formula & symmetry & theory & result \\
\hline
monoclinic IrIBr$_{6}$ & C2/m & r2SCAN+rVV10 & shortest Ir–Br bond length 2.45 Å; shortest I–Br bond length 2.73 Å \\
CsGdNiO3 & Cmcm & r2SCAN+U & shortest Ni–O bond length 1.92 Å; shortest Gd–O bond length 2.32 Å; shortest Cs–O bond length 3.18 Å \\
Tl₂UBr₅Cl & I4mm, No. 107 & r2SCAN+rVV10 & shortest U–Cl bond length 2.56 Å; shortest U–Br bond length 2.73 Å; shortest Tl–Br bond length 3.49 Å \\
SrTa4S8 & C2/m & r²SCAN & shortest Ta–S bond length 2.43 Å; shortest Sr–S bond length 2.93 Å \\
monoclinic NaHgF$_{4}$ & C2/m & r²SCAN & shortest Hg–F bond length 2.07 Å; shortest Na–F bond length 2.32 Å \\
trigonal TmYO$_{2}$(CN$_{2}$) & P3m1 & r²SCAN & shortest C–N bond length 1.22 Å; shortest Tm–O bond length 2.19 Å; shortest Y–O bond length 2.21 Å \\
tetragonal Zr$_{2}$RuGa$_{8}$ & P4/mmm & r²SCAN & shortest Ru–Ga bond length 2.48 Å; shortest Ga–Ga bond length 2.73 Å; shortest Zr–Ga bond length 2.90 Å \\
orthorhombic Y$_{7}$Rh$_{20}$B$_{14}$ & Fmmm & r²SCAN & shortest Rh–B bond length 2.12 Å; shortest Y–Rh bond length 2.99 Å \\
BaPd2Bi2 & P21/m & r2SCAN+rVV10 & shortest Pd–Bi bond length 2.74 Å; shortest Ba–Pd bond length 3.34 Å \\
orthorhombic Ca$_{6}$Ir$_{2}$In & Immm & r²SCAN & shortest Ir–Ir bond length 2.59 Å; shortest Ir–In bond length 2.81 Å; shortest Ca–Ir bond length 2.85 Å; shortest Ca–In bond length 3.33 Å \\
monoclinic MgMn$_{2}$O$_{4}$ (magnesium manganese(III) oxide) & Cm & r2SCAN+U & shortest Mn–O bond length 1.89 Å; shortest Mg–O bond length 1.96 Å \\
trigonal Mg$_{2}$Al$_{7}$ & P$\bar{3}$1m & r²SCAN & shortest Al–Al bond length 2.81 Å; shortest Mg–Al bond length 2.90 Å; shortest Mg–Mg bond length 2.90 Å \\
rhombohedral Y$_{8}$AuSe$_{4}$S$_{3}$ & R$\bar{3}$m & r²SCAN & shortest Y–S bond length 2.78 Å; shortest Y–Au bond length 2.82 Å; shortest Y–Se bond length 2.90 Å \\
tetragonal Y$_{2}$Ru$_{5}$SnSi$_{2}$ & P4/mbm & r²SCAN & shortest Ru–Si bond length 2.37 Å; shortest Ru–Sn bond length 2.77 Å; shortest Y–Si bond length 2.86 Å \\
monoclinic Li$_{4}$CuNpO$_{6}$ & C2 & r²SCAN & shortest Cu–O bond length 1.96 Å; shortest Np–O bond length 1.98 Å; shortest Li–O bond length 2.05 Å \\
hexagonal MgAl$_{3}$ & P6$_{3}$/mmc & r²SCAN & shortest Al–Al bond length 2.81 Å; shortest Mg–Al bond length 2.91 Å \\